{"formula": "O4 Sc1 Ta1", "sg": "Pc", "xc": "DFT-PBEsol", "average distance from Ta to its 7 nearest neighbors [Å]": 2.056}
{"formula": "O4 Ta1 Y1", "sg": "P2_1", "xc": "DFT-PBE", "average distance from Ta to its 7 nearest neighbors [Å]": 2.080}